DFT results

Formula, System, Functional, Remark, Result
bare A face of GaAs(111) reconstructed with 2×2 periodicity, "reaction AsH2C(CH3)3(g) → AsHC(CH3)3* + H* (dissociative adsorption; AsHC(CH3)3 goes to the Ga atom and H to the As atom) at two bonded surface atoms (bare Ga and bare As), lateral cell area of 1.66 nm²", RPBE//r2SCAN+rVV10, not checked against measurements, adsorption energy before reaction (negative if bound) 0.04 eV; reaction energy (from the separated reactants to the product) 0.26 eV
Si–Ge bond oxidation reaction between Si(GeH₃)₂(OH)-GeH₃ (cluster representation of SiGe) and the aqueous H₂O₂/NH₃ system, "multi-step oxidation pathway, 3 extra explicit waters, 1 mol L⁻¹ pre-associated etchant", ωB97M-V/SMD//B3LYP-D4, this method missed its lab check; the change with temperature is unreliable; ωB97M-V's barriers for Ge and SiGe are far above those from measured etch rates, "Gibbs energy barrier at 80 °C (largest rise from the reactants or any minimum reached first) 80.6 kJ/mol; log10 of the Eyring rate per bond in s⁻¹ (80 °C, 1 mol/L of preassociated etchant) 0.9"